First-principles data

crystal; space group; system; functional; calculated band gap E_g [eV]
Zr2PdGe2(100); #127; slab thickness = 13.2 Å; DFT (PBEsol); 0.0